{"compound": "regular Zn-O bond near the a-HfO2/a-InGaZn4O7 interface", "system": "1.9 Å into the amorphous InGaZn4O7 from interface 2, total charge 0, reaction: Zn-O + H2 → Zn-H + H-O", "method": "r2SCAN + transition-state theory with a kT/h prefactor", "remark": "one path at one site in one model; may include a change elsewhere in the stack; not checked against measurements", "common logarithm of the forward rate coefficient in s⁻¹, with zero-point correction, at 125 °C": 3.8, "common logarithm of the forward rate coefficient in s⁻¹, with zero-point correction, at 400 °C": 7.7}
{"compound": "hexagonal pentatitanium trisilicide", "space_group": "P63/mcm, #193", "system": "diffusion of interstitial lithium", "method": "r2SCAN", "Li magnetic moment in the lowest-energy configuration [μB]": 0.0, "defect relaxation volume in the ground state [Å³]": 11.4, "d_min(Li-Ti) in the lowest-energy configuration [Å]": 2.38, "d_min(Li-Si) in the lowest-energy configuration [Å]": 3.03}